First-principles data

Crystal & Functional & Remark & Length of the breaking Co-C bond in the transition state [angstrom] & ν‡ (magnitude of the imaginary frequency, fixed slab) [1/cm] & net atomic Bader charges summed over the adsorbate in the transition state [e] & Zero-point energy contribution to the forward activation barrier [eV] \\
\hline
Co(CH₂CHCH)(CO)₃* dissociation to Co(CO)₃* + CH₂CHCH* on CoSi₂(111)-Si & rev-vdW-DF2 & further bonds break past the saddle & 2.70 & 65 & -2.19 & -0.01 \\
the reaction Co(EtCp)2* → Co(EtCp)* + (EtCp)* on Al/Co-terminated CoAl(110) & rev-vdW-DF2 & DFT didn't follow the whole path & 2.04 & 30 & -0.44 & -0.09 \\
Co(CH₂CCH₂)* → Co* + CH₂CCH₂* on the Co(0001) surface & rev-vdW-DF2 & the program warned about an electronic state & 2.80 & 47 & -0.53 & 0.00 \\
the reaction Co(CH2CHCH2)(CO)3* → Co(CH2CHCH2)(CO)2* + CO* on Co/Si-terminated CoSi(100) & rev-vdW-DF2 & - & 3.15 & 44 & -0.55 & -0.02 \\